{"formula": "amorphous Ga-Zn oxide (Ga:Zn = 1:2)", "case": "Zn atom (neighbours O at 1.90, 1.95 and 2.01 Å; H at 1.66 Å; nearest metal Zn at 2.81 Å; 1.66 Å from the defect) at an O vacancy holding one H (charge -1; as H on metal; the missing O was bonded to 4 Zn; nearest metals Zn at 1.7 Å, Zn at 2.0 Å, Zn at 2.3 Å, Zn at 2.7 Å and Zn at 3.3 Å)", "xc": "HSE06 ΔSCF on r²SCAN geometries", "remark": "not checked against measurements; a learned potential made the glass; it may ionize in a larger cell; metals trap two of the electrons, and in HSE06 such forms are almost never as stable as charge +1; includes a lasting rearrangement of the glass; without the cell's charged background, about 0.2 eV higher per unit of positive charge", "Zn 2p XPS binding energy shift vs. the mean over Zn atoms in the defect-free film [eV]": 0.27}